{"formula": "orthorhombic ordered Si0.5Ge0.5", "sg": "No. 26", "case": "neutral Ge antisite on the Si site (Ge_Si) (next to 3 Ge and 1 Si), 24-atom supercell, Ge-rich conditions", "xc": "SevenNet-l3i5 (machine-learned potential)", "E_form [eV]": -0.01}
{"formula": "YSc3GaN5", "sg": "P1", "xc": "DFT (PBEsol)", "mass density [g/cc]": 5.210, "mean distance to the closest neighbouring atom [Å]": 2.178, "Ga–neighbour distance averaged over the 6 closest atoms [Å]": 2.251}
{"formula": "TaS2 (tantalum disulfide)", "case": "Nb dopant on a Ta site (Nb_Ta) in a sheet, 25% Nb substitution", "xc": "RPBE", "remark": "doubtful", "vacuum work function [eV]": 5.08}
{"formula": "monoclinic TiSnS4", "sg": "No. 12", "case": "freestanding sheet, 2 monolayers", "xc": "rev-vdW-DF2", "vacuum work function [eV]": 6.51}